Computed values

| Formula | Symmetry | Case | Method | Remark | Formation energy [eV] |
|---|---|---|---|---|---|
| LiSr3Ru2O9 | P-3 | neutral interstitial H atom, vs. pure elements, 45 atoms/cell | r2SCAN+SOC | doubtful: it includes the strain energy of another functional's geometry | -0.8 |
| Zr6RhAl2 | P-62m | neutral interstitial H atom, vs. pure elements, 27 atoms/cell | vdW-DF3-opt2 | doubtful: it includes the strain energy of another functional's geometry | -0.8 |
| Cd2Zn4S5Se | Cm | neutral interstitial Se, vs. pure elements, 36 atoms/cell | r2SCAN+D3(BJ) | - | 1.9 |
| Zr5Ru | P4/mmm | neutral Zr vacancy (site 2 of 3), 24-atom cell, Zr-rich | r2SCAN-L | doubtful: it includes the strain energy of another functional's geometry | 3.0 |